[HSE06] Ni8V3Nb [#71], -0.5% equibiaxial strain in (001): calculated bandgap = 0.00 eV